We ran r2SCAN+rVV10 on HgS2 (P-42_1m, No. 113) and found that its density is 6.53 g cm⁻³ and its atomisation energy per atom is 2.36 eV atom⁻¹.
When LaNi2Au3Sb4 (R-3m, No. 166) is calculated with r2SCAN+rVV10, the density is 10.44 g cm⁻³, the formation energy ΔEcp relative to the most competing phases is 162 meV per atom, the atomisation energy per atom is 3.98 eV atom⁻¹ and the electronic density of states at the Fermi level N(EF) is 0.52 per eV per atom.
When Y2ZnNiSe5 (P1) is calculated with r2SCAN+rVV10, the density is 5.10 g cm⁻³, the formation energy ΔEcp relative to the most competing phases is 69 meV per atom, the atomisation energy per atom is 4.61 eV atom⁻¹ and the electronic density of states at the Fermi level N(EF) is 0.07 per eV per atom.
We ran r2SCAN on LaO(OH) (P2_1/m, No. 11) and found that its density is 5.31 g cm⁻³, its formation energy ΔEcp relative to the most competing phases is -27 meV per atom and its atomisation energy per atom is 5.76 eV atom⁻¹. Experimentally, it has a density of 5360 kg/m³ (monoclinic).
When BaWF8 (P-42m, No. 111) is calculated with r2SCAN, the density is 5.63 g cm⁻³, the formation energy ΔEcp relative to the most competing phases is -8 meV per atom and the atomisation energy per atom is 4.99 eV atom⁻¹.
We ran r2SCAN on BaIn2ZrSe6 (C2/m, No. 12) and found that its density is 5.55 g cm⁻³, its formation energy ΔEcp relative to the most competing phases is 121 meV per atom and its atomisation energy per atom is 4.01 eV atom⁻¹.
When CrGa4Ge (I4/m, No. 87) is calculated with r2SCAN, the density is 6.26 g cm⁻³, the formation energy ΔEcp relative to the most competing phases is 171 meV per atom, the atomisation energy per atom is 3.04 eV atom⁻¹ and the electronic density of states at the Fermi level N(EF) is 0.35 per eV per atom.
When LiPtH3 (Cmcm, No. 63) is calculated with r2SCAN, the density is 7.28 g cm⁻³, the formation energy ΔEcp relative to the most competing phases is 90 meV per atom, the atomisation energy per atom is 3.14 eV atom⁻¹ and the electronic density of states at the Fermi level N(EF) is 0.05 per eV per atom.
When BaZnTi2N4 (Pmma, No. 51) is calculated with r2SCAN, the density is 4.99 g cm⁻³, the formation energy ΔEcp relative to the most competing phases is 151 meV per atom and the atomisation energy per atom is 5.15 eV atom⁻¹.
When Ba2HfReN5 (C2/m) is calculated with r2SCAN, the density is 7.48 g cm⁻³, the formation energy ΔEcp relative to the most competing phases is 101 meV per atom and the atomisation energy per atom is 5.67 eV atom⁻¹.
When P2Se5 (P-1, No. 2) (no spin) is calculated with r2SCAN+rVV10, the density is 3.97 g cm⁻³ and the atomisation energy per atom is 2.95 eV atom⁻¹.
We ran r2SCAN+rVV10 on LaBiZnO4 (P21/c) and found that its density is 7.19 g cm⁻³, its formation energy ΔEcp relative to the most competing phases is 75 meV per atom and its atomisation energy per atom is 5.08 eV atom⁻¹.
When NiSnSb2S6 (P2_1/c, No. 14) is calculated with r2SCAN+rVV10, the density is 4.69 g cm⁻³, the formation energy ΔEcp relative to the most competing phases is 25 meV per atom and the atomisation energy per atom is 3.64 eV atom⁻¹.
We ran r2SCAN on AgTiVO5 (P-1, No. 2) and found that its density is 4.37 g cm⁻³, its formation energy ΔEcp relative to the most competing phases is 38 meV per atom and its atomisation energy per atom is 5.67 eV atom⁻¹.
When Ba3Ti3O6(BO3)2 (P31m, No. 157) (no spin) is calculated with r2SCAN+rVV10, the density is 5.01 g cm⁻³ and the atomisation energy per atom is 6.69 eV atom⁻¹.
When TiIr2O6 (P21/c) is calculated with r2SCAN, the density is 9.21 g cm⁻³, the formation energy ΔEcp relative to the most competing phases is 40 meV per atom, the atomisation energy per atom is 5.70 eV atom⁻¹ and the electronic density of states at the Fermi level N(EF) is 0.32 per eV per atom.
We ran r2SCAN on Fe3Au (Pm-3n, No. 223) and found that its density is 11.05 g cm⁻³, its formation energy ΔEcp relative to the most competing phases is 91 meV per atom, its atomisation energy per atom is 4.26 eV atom⁻¹ and its electronic density of states at the Fermi level N(EF) is 0.43 per eV per atom.
When ordered Mg0.75Zn0.25O (I4/mmm, No. 139) is calculated with r2SCAN, the density is 4.47 g cm⁻³, the formation energy ΔEcp relative to the most competing phases is 22 meV per atom and the atomisation energy per atom is 4.86 eV atom⁻¹.
When BaMo2O2(P2O7)2 (P2_1/c, No. 14) is calculated with r2SCAN+U, the density is 3.84 g cm⁻³ and the formation energy ΔEcp relative to the most competing phases is 6 meV per atom.
We ran r2SCAN on BaSrGa2Se5 (P-1, No. 2) and found that its density is 4.59 g cm⁻³, its formation energy ΔEcp relative to the most competing phases is 62 meV per atom and its atomisation energy per atom is 3.93 eV atom⁻¹.
We ran r2SCAN on CrTa17N9 (P1, No. 1) and found that its density is 15.12 g cm⁻³, its formation energy ΔEcp relative to the most competing phases is 101 meV per atom and its atomisation energy per atom is 7.65 eV atom⁻¹.
We ran r2SCAN on FeB3 (P2_1/m, No. 11) and found that its density is 5.05 g cm⁻³, its formation energy ΔEcp relative to the most competing phases is 54 meV per atom, its atomisation energy per atom is 5.89 eV atom⁻¹ and its electronic density of states at the Fermi level N(EF) is 0.03 per eV per atom.
When Cd3TeO5 (P2_1, No. 4) is calculated with r2SCAN+rVV10, the density is 7.31 g cm⁻³ and the atomisation energy per atom is 3.51 eV atom⁻¹.
We ran HSE06 on Ac4Ni4PtHf4Sn3Sb2F10 (P3m1, No. 156) and found that its density is 9.48 g cm⁻³.
When P2SI4 (Fdd2, No. 43) is calculated with r2SCAN, the density is 3.37 g cm⁻³, the formation energy ΔEcp relative to the most competing phases is 34 meV per atom and the atomisation energy per atom is 2.20 eV atom⁻¹.
We ran r2SCAN+rVV10 on FeAlSb (P4/mbm, No. 127) and found that its density is 6.45 g cm⁻³, its formation energy ΔEcp relative to the most competing phases is 212 meV per atom, its atomisation energy per atom is 3.80 eV atom⁻¹ and its electronic density of states at the Fermi level N(EF) is 0.37 per eV per atom.
When SiO2 (C2/m, No. 12) is calculated with r2SCAN, the density is 2.83 g cm⁻³, the formation energy ΔEcp relative to the most competing phases is 288 meV per atom and the atomisation energy per atom is 6.18 eV atom⁻¹. When SiO2 (amorphous, silica glass) is measured, the density is 2.21 g/cm³. When SiO2 (quartz, P3121) is measured, the cohesive energy is 1851 kJ/mol (0 K).
When Fe3Ni2Si3 (P6_3/mcm, No. 193) is calculated with r2SCAN, the density is 6.81 g cm⁻³, the formation energy ΔEcp relative to the most competing phases is 17 meV per atom, the atomisation energy per atom is 5.01 eV atom⁻¹ and the electronic density of states at the Fermi level N(EF) is 0.33 per eV per atom.
We ran r2SCAN+U on ZrTiVO6 (Pca2_1, No. 29) and found that its density is 5.01 g cm⁻³ and its formation energy ΔEcp relative to the most competing phases is 23 meV per atom.
We ran r2SCAN+rVV10 on SbAsTe3 (C2/m, No. 12) and found that its density is 6.12 g cm⁻³, its formation energy ΔEcp relative to the most competing phases is 16 meV per atom and its atomisation energy per atom is 2.73 eV atom⁻¹.
We ran r2SCAN on Co2GaB (Pmm2) and found that its density is 8.49 g cm⁻³, its formation energy ΔEcp relative to the most competing phases is 31 meV per atom, its atomisation energy per atom is 4.83 eV atom⁻¹ and its electronic density of states at the Fermi level N(EF) is 0.35 per eV per atom.
We ran r2SCAN on TaCo3 (I4/mmm) and found that its density is 12.25 g cm⁻³, its formation energy ΔEcp relative to the most competing phases is 55 meV per atom, its atomisation energy per atom is 5.58 eV atom⁻¹ and its electronic density of states at the Fermi level N(EF) is 0.45 per eV per atom. In experiments on TaCo3 (α, Cu3Au type, Pm-3m), the density is 12.25 g/cm³ (X-ray density, metastable phase, X-ray diffraction).